Computed values

We ran r²SCAN on the (100) surface of Ge2Si [Imma] (5.9 Å film, hydrogen-capped) and found that its ionization energy is 4.78 eV.
We ran GGA-PBEsol on the (11-20) surface of InAlN2 [P3m1] (6.6 Å film) and found that its ionization energy is 5.50 eV.